DD-r2SCANH run on Cd2SrK2O4 (C2/m) finished: calculated widest DOS gap near the Fermi level EF = 3.971 eV, calculated HOMO-LUMO gap = 3.971 eV
DD-PBE0 run on ZnMgSi2O6 (C2/c) finished: calculated widest DOS gap near the Fermi level EF = 7.780 eV, calculated HOMO-LUMO gap = 7.780 eV
GGA-PBEsol run on Cd6S5Se (Cm), neutral vacant S site (VS) (site 4 of 5), 24-atom supercell (remark: doubtful: it relaxed to a cell whose proportions differ from the given one's by over 8%) finished: calculated widest DOS gap near the Fermi level EF = 1.299 eV, calculated HOMO-LUMO gap = 1.299 eV
GGA-PBEsol run on Mg2PbMnO6 (R3), neutral O vacancy (site 2 of 2), 40-atom cell finished: calculated widest DOS gap near the Fermi level EF = 0.396 eV, calculated HOMO-LUMO gap = 0.396 eV
HSE06+D3(BJ) run on Sn2HfSe6 (R-3), substitutional Te impurity at the Se site (TeSe), substituted fraction x = 1/24 finished: calculated widest DOS gap near the Fermi level EF = 0.795 eV, calculated HOMO-LUMO gap = 0.795 eV
r2SCAN+rVV10 run on MgP2 (Cmce), substitutional Sb impurity at the P site (SbP) (3-fold site), substituted fraction x = 1/48 finished: calculated widest DOS gap near the Fermi level EF = 0.899 eV, calculated HOMO-LUMO gap = 0.899 eV
r²SCAN run on trilithium niobate (P2/c), substitutional Zn impurity at the Li site (ZnLi) (site 2 of 3), substituted fraction x = 1/12 finished: calculated widest DOS gap near the Fermi level EF = 2.946 eV, calculated HOMO-LUMO gap = 0.241 eV
r2SCAN+rVV10 run on CdAg3KC6N6 (P312), neutral vacant C site (VC), 34-atom supercell finished: calculated widest DOS gap near the Fermi level EF = 2.060 eV, calculated HOMO-LUMO gap = 2.060 eV
GGA-PBEsol run on copper(I) tetracyanoborate (P-43m), substitutional Cr impurity at the Cu site (CrCu), substituted fraction x = 1/4 finished: calculated widest DOS gap near the Fermi level EF = 1.403 eV, calculated HOMO-LUMO gap = 1.403 eV
TM run on α-cristobalite germanium(IV) oxide (P41212), substitutional Sc impurity at the Ge site (ScGe), substituted fraction x = 1/8 finished: calculated widest DOS gap near the Fermi level EF = 2.838 eV, calculated HOMO-LUMO gap = 0.700 eV; vs expt.: undoped GeO2 (amorphous): optical gap = 5.63 eV
DSH run on cesium calcium tribromide (Cmcm), substitutional Rb impurity at the Cs site (RbCs), substituted fraction x = 1/6 (remark: doubtful: the step to a band edge, which was taken from another method's bands, may not hold here) finished: calculated widest DOS gap near the Fermi level EF = 7.248 eV, calculated HOMO-LUMO gap = 7.248 eV
HSE run on Pt4S3Se5, isolated sheet finished: calculated widest DOS gap near the Fermi level EF = 2.107 eV, calculated HOMO-LUMO gap = 2.107 eV
HSE run on In4HgP4S (R3m) finished: calculated widest DOS gap near the Fermi level EF = 1.146 eV, calculated HOMO-LUMO gap = 1.146 eV
WC run on WAl2O6 (P42/mnm), substitutional vanadium impurity at the W site, substituted fraction x = 1/4 finished: calculated widest DOS gap near the Fermi level EF = 1.155 eV, calculated HOMO-LUMO gap = 0.000 eV
r2SCAN+D3(BJ)-ATM run on WAlO4 (C2/m), Re substituting for Al, 1 in 8 (remark: doubtful: the cells may differ in a second way, such as a distortion that only some of them made, so their differences needn't come from the stated change) finished: calculated widest DOS gap near the Fermi level EF = 0.634 eV, calculated HOMO-LUMO gap = 0.000 eV
DFT-LDA run on ZrGe2N4 (Cc), substitutional vanadium impurity at the Zr site, substituted fraction x = 1/4 (remark: doubtful) finished: calculated widest DOS gap near the Fermi level EF = 1.296 eV